First-principles data

CAM-B3LYP predicts that triclinic In2GaAsPSb in P1, #1 has an energy of mixing from In2GaAs2Sb and In2GaP2Sb in the Cm structure of -4.445 meV/atom.